Simulation summary

Calculations on a nitrogen vacancy complexed with a carbon-on-nitrogen substitution in β-Si<sub>3</sub>N<sub>4</sub> (P6<sub>3</sub>/m, No. 176) (charge +1, spin 1/2, on the N site with 3 Si at a mean 1.74 Å and the N site with 3 Si at a mean 1.74 Å, about C1 symmetry, nucleus: N with 3 Si at 1.73 to 1.74 Å, 2.89 Å from the atom with the most spin) with DD-PBE0 on HSE06 geometries (remark: this charge is never the stable one) yield an a<sub>iso</sub>(¹⁴N) of 4.34 MHz, a ¹⁴N dipolar HFCC A<sub>dip</sub> (A∥ = A<sub>iso</sub> + 2A_dip) of 1.14 MHz, a quadrupolar coupling constant C<sub>Q</sub> for nitrogen-14 of -2.29 MHz and an integrated spin magnetization in the atom's Voronoi volume of 0.020 electrons.
With DD-PBE0 on HSE06 geometries, we obtain for a nitrogen vacancy in sinoite (Si<sub>2</sub>N<sub>2</sub>O) (charge 0, spin 1/2, about C1 symmetry, nucleus: N with 3 Si at 1.71 to 1.73 Å, 1.72 Å from the atom with the most spin) (remark: a lower, rearranged state exists; the state is in doubt) an a<sub>iso</sub>(¹⁴N) of 18.4 MHz, a ¹⁴N dipolar HFCC A<sub>dip</sub> (A∥ = A<sub>iso</sub> + 2A_dip) of 1.86 MHz, a quadrupolar coupling constant C<sub>Q</sub> for nitrogen-14 of -2.07 MHz and an integrated spin magnetization in the atom's Voronoi volume of 0.037 electrons.
Calculations on an aluminum vacancy complexed with a carbon-on-nitrogen substitution in AlN (charge -1, spin 1/2, about Cs symmetry, nucleus: N with 3 Al at 1.87 to 1.89 Å, with the most spin) with PBEsol on HSE06 geometries (remark: this charge is never the stable one) yield an a<sub>iso</sub>(¹⁴N) of 20.2 MHz, a ¹⁴N dipolar HFCC A<sub>dip</sub> (A∥ = A<sub>iso</sub> + 2A_dip) of 27.6 MHz, a quadrupolar coupling constant C<sub>Q</sub> for nitrogen-14 of 3.85 MHz and an integrated spin magnetization in the atom's Voronoi volume of 0.609 electrons.
Calculations on a fluorine interstitial complexed with a gallium vacancy in GaN (charge +1, spin 3/2, about C3v symmetry, nucleus: N with 4 Ga at 1.94 to 1.96 Å, 2.95 Å from the atom with the most spin, mean of 6 alike) with HSE06 (remark: a state with opposed spins is lower; the ground state is unsure) yield an a<sub>iso</sub>(¹⁴N) of 1.59 MHz, a ¹⁴N dipolar HFCC A<sub>dip</sub> (A∥ = A<sub>iso</sub> + 2A_dip) of 0.69 MHz, a quadrupolar coupling constant C<sub>Q</sub> for nitrogen-14 of 0.08 MHz, an integrated spin magnetization in the atom's Voronoi volume of 0.035 electrons, a PAW-sphere s spin population of the atom of 0.002 electrons and a p-orbital spin population in the atom's PAW sphere of 0.026 electrons.